According to r2SCANh, W2O5I2 in Fmm2, orthorhombic has a formation energy of -1.72 eV per atom.
According to DFT (r2SCAN), CaCuMgVSe4 in P21/m has a formation energy of -1.20 eV per atom.
According to DFT (r2SCAN), CrMo3C3 in Pmn21, orthorhombic has a formation energy of -0.05 eV per atom.
At the HSEsol level, Sm7Cs3Te12 in Pmn21, orthorhombic (remark: 4f levels left out) shows a computed least direct gap of 1.29 eV and a computed band gap with spin-orbit coupling of 1.04 eV.
At the DFT (r2SCAN) level, InAuZn3O5 in P3m1, trigonal (remark: the crystal is unstable) shows an energy to give off solid Zn of 2.88 eV per Zn atom.
According to DFT (r2SCAN), the (10-12) surface of HfN (hafnium nitride) in P63/mmc, hexagonal has a surface energy of 2.07 J/m².
At the DFT (r2SCAN) level, PdFe6 in C2/m, monoclinic shows a density of 8.47 g/cm³, an energy above competing phases of 15 meV/atom, a cohesive energy of 4.61 eV/atom and a states at Fermi level of 0.43 per eV per atom.
According to HSE06 with spin-orbit coupling, Bi2Au3Cs3 in R-3m, rhombohedral has a share of Rashba's pattern in the conduction edge's spins in HSE06 of 0.00 %, a valley splitting of the valence edge in HSE06 of 0.000 meV and an excess of the least direct gap over the band gap with spin-orbit coupling in HSE06 of 0.37 eV.
According to DFT (r2SCAN), tulameenite (CuPt2Fe) has a density of 15.46 g/cm³, an energy above competing phases of 21 meV/atom, a cohesive energy of 5.29 eV/atom and a states at Fermi level of 0.29 per eV per atom. Experimentally, CuPt2Fe (P4/mmm) has a density of 15.21 g/cm³ (tulameenite, calculated from X-ray cell).
According to r2SCAN+rVV10, Sn2Pd3Se2 in R-3m, rhombohedral has a bulk modulus of 77 GPa.
At the r2SCAN+rVV10 level, FeY4As4O in P21/m, monoclinic shows a volume of 21.8 Å³ per atom.
According to r2SCAN+U, TiFeO3F in P41, tetragonal has a largest altermagnetic splitting of 0.56 eV, a mean altermagnetic splitting of 0.106 eV and a lead of the best altermagnetic order over the best other of 24.9 meV per magnetic atom.
At the DFT (r2SCAN) level, Cr2MoK3H12 in C2/m, monoclinic shows a formation energy of -0.09 eV per atom.
At the DFT (PBEsol) level, Al5NiSi2P8 in I-4m2, tetragonal shows a formation energy of -0.41 eV per atom.
At the SCAN level, LaKTe2 in R-3m, rhombohedral shows a formation energy of -1.69 eV per atom.
According to DFT (r2SCAN), CuF2 in Pbca has a formation energy of -1.82 eV per atom. In experiments on CuF2 (P21/c), the formation enthalpy is -533 kJ/mol.